First-principles data

[transition-state theory on r2SCAN+rVV10] otherwise H-covered Si(001)-2×1 with rebonded SB steps, reaction GeH3SiH3(g) → GeH2SiH3* + H* (dissociative adsorption) at two neighbouring rebonded atoms at a step's foot (bare Si and bare Si), 4.73 nm² cell (remark: this method missed its lab check on barriers): log10 of the rate of crossing the barrier in s⁻¹ (from the gas at 1 Torr, per free site, 400 °C) = 3.9, log10 of the rate of crossing the barrier in s⁻¹ (from the gas at 1 Torr, per free site, 600 °C) = 3.3, log10 of the rate of crossing the barrier in s⁻¹ (from the gas at 1 Torr, per free site, 800 °C) = 3.0, log10 of the rate of crossing the barrier in s⁻¹ (from the gas at 1 Torr, per free site, 1000 °C) = 2.8
[transition-state theory on HSE06-D3(BJ)//r2SCAN+rVV10] α-cristobalite SiO2(101) terminated by 4.9 non-geminal single silanol groups per nm², reaction O-Hf(NEtMe)3* + H2 → O-HfH(NEtMe)2* + HNEtMe (co-reactant's ligand exchange; following O-H* + Hf(NEtMe)4 → O-Hf(NEtMe)3* + HNEtMe; the grafted Hf is bonded to one O and one OH of the surface), lateral cell area of 1.63 nm² (remark: r2SCAN+rVV10 missed its lab check on barriers; a lower path may exist; the products lie above the transition state): log10 of the rate of crossing the barrier in s⁻¹ (from the gas at 1 Torr, per free site, 100 °C) = -10.3, log10 of the rate of crossing the barrier in s⁻¹ (from the gas at 1 Torr, per free site, 200 °C) = -7.3, log10 of the rate of crossing the barrier in s⁻¹ (from the gas at 1 Torr, per free site, 300 °C) = -5.5, log10 of the rate of crossing the barrier in s⁻¹ (from the gas at 1 Torr, per free site, 400 °C) = -4.1